We ran r²SCAN on YB2C2 (102) (P4/mbm) and found that its surface energy is 1.89 J/m².
When CsVN2 (130) (C2/c) is calculated with r²SCAN, the surface energy is 0.30 J/m².
When Sc2NbC2Se (01-12) (P-3m1) is calculated with r²SCAN, the surface energy is 0.94 J/m².
When the (001) surface of Cd2TeSe (I-42d) is calculated with r2SCAN+rVV10, the surface energy is 0.49 J/m².
We ran r²SCAN on Mn6AlSi (110) (P4/mmm) and found that its surface energy is 2.07 J/m².
When the (130) surface of HfTi2O (Cmmm) is calculated with r²SCAN, the surface energy is 2.30 J/m².
We ran r²SCAN on Pt5BeSi2 (102) (P4/nmm) and found that its surface energy is 1.49 J/m².
We ran r2SCAN+rVV10 on the (001) surface of CH2ClF (P21) and found that its surface energy is 0.12 J/m².